DFT results

We ran DFT-HSE06 on a native zirconium interstitial in baddeleyite (zirconium oxide) (charge +1, spin 1/2, about C1 symmetry, nucleus: Zr with 7 O at 2.13 to 2.44 Å and 2 Zr at 2.57 to 2.76 Å, part of the defect and with the most spin) (remark: hardly checked against measurements for such a metal; much of the isotropic part may be the PAW potential's error; the isotropic part is numerically unsure by about 3 MHz; the orbital term is left out, and may be large; the isotropic part lacks core polarization) and found that its ⁹¹Zr principal hyperfine coupling constant of smallest magnitude is -16.3 MHz, its intermediate-magnitude principal value of the ⁹¹Zr hyperfine tensor is -20.7 MHz and its ⁹¹Zr hyperfine interaction tensor eigenvalue of greatest magnitude is -73.7 MHz.

When a vacancy of Zr in ZrSiO4 [I41/amd] (charge +1, spin 1/2, about C1 symmetry, nucleus: Zr with 8 O at 2.00 to 2.38 Å, 2.38 Å from the atom with the most spin) is calculated with DFT-HSE06 (remark: the state is in doubt; the isotropic part is numerically unsure by about 3 MHz; the isotropic part lacks core polarization), the ⁹¹Zr principal hyperfine coupling constant of smallest magnitude is 6.75 MHz, the intermediate-magnitude principal value of the ⁹¹Zr hyperfine tensor is 7.12 MHz and the ⁹¹Zr hyperfine interaction tensor eigenvalue of greatest magnitude is 7.88 MHz.

We ran DFT-HSE06 on a nitrogen interstitial in HZO (HfZrO₄) [#7] (polar orthorhombic phase, Hf and Zr in alternate (001) planes, charge -2, spin 1/2, about C1 symmetry, nucleus: Zr with 1 N at 2.11 Å and 7 O at 2.14 to 2.61 Å, 2.11 Å from the atom with the most spin) (remark: this charge is never the stable one; the isotropic part is numerically unsure by about 3 MHz; the isotropic part lacks core polarization) and found that its ⁹¹Zr principal hyperfine coupling constant of smallest magnitude is 10.5 MHz, its intermediate-magnitude principal value of the ⁹¹Zr hyperfine tensor is 13.8 MHz and its ⁹¹Zr hyperfine interaction tensor eigenvalue of greatest magnitude is 14.9 MHz.